Simulation summary

amorphous 4:1:1 indium-gallium-zinc oxide, Ga atom (bonded to 4 O; 3.40 Å from the defect) at an O vacancy holding one H (charge -1; as H on metal; the missing O was bonded to 2 In, 1 Ga and 1 Zn; nearest metals In at 1.7 Å, Ga at 1.8 Å, Zn at 2.3 Å, In at 2.5 Å and Zn at 3.8 Å) by HSE06 on r2SCAN geometries (remark: such values missed their lab check; a learned potential made the glass; metals trap two of the electrons, and in HSE06 such forms are almost never as stable as charge +1) → ⁷¹Ga quadrupole coupling C_Q (eQV_zz/h) 19.9 MHz
aqueous Y(OH)F(H2O)-OY(OH)2(H2O) + OH⁻ reaction (Y–O cleavage, Y2O3 cluster model), 3 further explicit waters, etchant at 1 mol/L, hydrolysis by ωB97M-V/SMD//B3LYP-D4 (remark: this method missed its lab check; includes the metal's uptake of water; the metal may hold too few waters; forms with a further bridge, which can be much lower, were left out) → Gibbs energy of the activated complex for yttrium–oxygen bond rupture minus that of the isolated reactants at 25 °C -54.3 kJ mol⁻¹, G_rel of the product complex (25 °C, reference: infinitely separated reactants) -61.7 kJ mol⁻¹
amorphous In-Ga-Zn oxide (In:Ga:Zn = 2:1:1), O atom (bonded to 1 Ga and 3 Zn at 1.90 to 2.32 Å), defect-free, quenched sample 8 by HSE06 on r2SCAN geometries (remark: such values missed their lab check; a learned potential made the glass) → ¹⁷O quadrupolar coupling constant C_Q 2.14 MHz
Ge(110) with a monolayer of H (one on each outermost Ge atom), etch step (*Ge)(*GeH)Ge(OH)2 + H2O(g) → (*Ge)Ge(OH)3 + *GeH2 (H2O breaking the Ge-Ge chain bond; once the site has reacted with 1 H2O), 1.36 nm² cell by r2SCAN+rVV10 (remark: not checked against measurements) → energy of adsorption before reaction (negative = favourable) -0.49 eV, product energy relative to the separated reactants 0.44 eV
gaseous HfCl2(NH3), name: amminedichlorohafnium by r2SCAN-D4//ωB97X-D3(BJ) (remark: not checked against measurements; another form is lower in this method) → anion vertical detachment energy (anion consists of loosely bound fragments) 1.52 eV
SiCl4* → SiCl3* + Cl* over Si-terminated tetragonal MoSi2(112) in the presence of 8.1 CO per nm², 1.24 nm² cell by harmonic transition-state theory on RPBE//rev-vdW-DF2 (remark: the surface itself rearranges; the layer rearranges into a lower form than its reference; an adsorbed state may be short-lived; the layer has a lower arrangement that the search missed; counts from the reactant's rearranged layer; the top may be too high, as its layer is in a higher form than the reactant's; may include a further rebuilding of the surface; may be too fast, as any rise to the separated fragments isn't counted; the reactant is unbound in this method, so this means little) → log10(kf/s⁻¹) at 200 °C -3.8, log10(kf/s⁻¹) at 300 °C -1.0, log10(kf/s⁻¹) at 400 °C 0.9
aqueous species Y(C2O4)2(H2O)4⁻, dodecahedral, singlet, ligand bound by 4 carboxyl O; ligand, in any protonation state: oxalate by B3LYP-D4/C-PCM with 12 explicit outer waters → Y–O(ligand carboxyl) bond distance (mean) 2.366 Å, Y–water bond distance (avg.) 2.438 Å, H-bond count with outer waters (solute as donor) 8, number of H-bonds accepted by the solute from the outer waters 11
elementary step HCOOH* ⟶ CHOH* + O* on a Ru(0001) surface precovered with 2,4-dimethylpentadienyl (C7H11) at 1.3 nm⁻², 1.59 nm² cell, dmpd: 2,4-dimethylpentadienyl by harmonic transition-state theory on rev-vdW-DF2 (remark: this method missed its lab check on clean surfaces' barriers; any barrier to entering the layer is left out) → log10(reaction probability per collision from the gas) at 300 °C, site blocking by the layer ignored -3.2